{"compound": "α-cristobalite SiO2(101) surface with a single-silanol density of 4.9 nm⁻²", "system": "reaction O-AlMeCl* + H2O + H2O → O-AlCl(OH)* + CH4 + H2O (co-reactant's ligand exchange; following O-H* + AlMe2Cl → O-AlMeCl* + CH4; the grafted Al is bonded to one O and one OH of the surface), periodic surface cell, 1.63 nm²", "method": "r2SCAN+rVV10", "remark": "not checked against measurements", "pre-reaction co-adsorption energy of both molecules, negative for binding [eV]": -1.76, "ΔE_rxn from the separated reactants to the separated products [eV]": -0.76, "energy of reaction from isolated reactants to isolated products, at the best site identified [eV]": -1.62, "reaction energy ΔE, separated reactants → adsorbed products (before desorption) [eV]": -2.51, "energy required to desorb both gaseous products [eV]": 1.75}